DFT results

formula & symmetry & theory & result \\
\hline
rhombohedral AgNb4S8 & R3m, #160 & r2SCAN+rVV10 & minimum Ag–S interatomic distance 2.40 Å; minimum Nb–S interatomic distance 2.46 Å \\
orthorhombic Ba2BiScO5 & Cmc2_1, #36 & r2SCAN meta-GGA & minimum Sc–O interatomic distance 1.97 Å; minimum Bi–O interatomic distance 2.21 Å; minimum Ba–O interatomic distance 2.65 Å \\
SrNiSi2 & R-3m & r2SCAN meta-GGA & minimum Ni–Si interatomic distance 2.35 Å; minimum Sr–Si interatomic distance 3.17 Å \\
orthorhombic LaHfRh2 & Cmcm, #63 & r2SCAN meta-GGA & minimum Hf–Rh interatomic distance 2.69 Å; minimum La–Rh interatomic distance 2.93 Å \\
tetragonal Sc3NiIr2 & P4/mmm, #123 & r2SCAN meta-GGA & minimum Sc–Ni interatomic distance 2.74 Å; minimum Sc–Ir interatomic distance 2.77 Å \\
tetragonal ScZrRuAg & P4mm, #99 & r2SCAN meta-GGA & minimum Zr–Ru interatomic distance 2.77 Å; minimum Sc–Ru interatomic distance 2.82 Å; minimum Sc–Ag interatomic distance 2.96 Å \\
monoclinic Sc4GePSe2 & P2/m, #10 & r2SCAN meta-GGA & minimum Sc–P interatomic distance 2.65 Å; minimum Sc–Ge interatomic distance 2.66 Å; minimum Sc–Se interatomic distance 2.78 Å \\
Y2IrAu3Ga4 & P-4m2 & r2SCAN meta-GGA & minimum Au–Ga interatomic distance 2.48 Å; minimum Ir–Ga interatomic distance 2.53 Å; minimum Y–Ga interatomic distance 3.16 Å \\